First-principles data

CuVP2O8 (space group P21/m) was studied in r2SCAN, where its root mean square displacement (RMSD) of P along the crystallographic a axis at 298 K equals 0.079 Å, its rms displacement u_rms of P along [010] at T = 298 K equals 0.068 Å, its root-mean-square displacement of phosphorus along the c axis at 298 K equals 0.066 Å, its root mean square displacement (RMSD) of O along the crystallographic a axis at 298 K equals 0.092 Å, its rms displacement u_rms of O along [010] at T = 298 K equals 0.090 Å and its root-mean-square displacement of oxygen along the c axis at 298 K equals 0.087 Å.

Within r2SCAN, the Pd(3d) photoemission peak of Al2Pd (space group Fm-3m) (reference: palladium, in space group 225) is found to have a core-level binding energy referenced to the Fermi level of 337.36 eV, a XPS chemical shift of 2.28 eV, an initial-state contribution to the binding energy shift of 1.50 eV and a final-state contribution to the core-level shift of 0.78 eV.